[harmonic transition-state theory on RPBE//rev-vdW-DF2] reaction Ru(Me-amd)2(CO)2* → Ru(Me-amd)2(CO)* + CO* on Ru(0001) precovered with 15.7 Zn per nm², 1.59 nm² cell, Me-amd: N,N'-dimethylacetamidinate (remark: may be too fast, as any rise to the separated fragments isn't counted; the reactant is unbound in this method, so this means little): lg(k_fwd/s⁻¹) at 200 °C = -18.0, lg(k_fwd/s⁻¹) at 300 °C = -13.1, lg(k_fwd/s⁻¹) at 400 °C = -9.7
[harmonic transition-state theory on optB88-vdW//rev-vdW-DF2] RhH(CO)4* → RhH(CO)3* + CO* on Rh(111) precovered with 7.9 O atoms/nm², slab cell with a surface area of 1.01 nm² (remark: the same calculation in rev-vdW-DF2 missed its lab check on clean surfaces' barriers; a ligand is bound by another atom than usual; the layer rearranges into a higher form than its reference, and a lower one may exist; an adsorbed state may be short-lived; it may split as it lands; the search may have missed a lower arrangement of the layer; no saddle, and the path may rise further; may be too fast, as any rise to the separated fragments isn't counted): lg(k_fwd/s⁻¹) at 200 °C = 12.3, lg(k_fwd/s⁻¹) at 300 °C = 12.5, lg(k_fwd/s⁻¹) at 400 °C = 12.7
[harmonic transition-state theory on rev-vdW-DF2] reaction Ir(EtCp)(cod)* → Ir(cyclo[CCH2CH2CHCHCH2CH2CH])(EtCp)* + H* on Ir(211) precovered with 7.7 O per nm², 1.82 nm² cell, cod: 1,5-cyclooctadiene (remark: this method missed its lab check on clean surfaces' barriers; the barrier may be too high, as the path starts above the reactants' lowest state; may be too fast, as any rise to the separated fragments isn't counted): lg(k_fwd/s⁻¹) at 200 °C = -6.9, lg(k_fwd/s⁻¹) at 300 °C = -3.4, lg(k_fwd/s⁻¹) at 400 °C = -0.8
[harmonic transition-state theory on rev-vdW-DF2] *MoOCl4 → *MoOCl3 + *Cl on Mo(321) predosed with silicon to 5.4 atoms nm⁻², slab cell with a surface area of 1.11 nm² (remark: this method missed its lab check on clean surfaces' barriers; it may split as it lands; may be too fast, as any rise to the separated fragments isn't counted; further bonds break past the saddle): lg(k_fwd/s⁻¹) at 200 °C = 11.1, lg(k_fwd/s⁻¹) at 300 °C = 11.4, lg(k_fwd/s⁻¹) at 400 °C = 11.6